Calculations on GeNb2O7 [C2] with DFT-r2SCAN yield a computed band gap of 3.02 eV.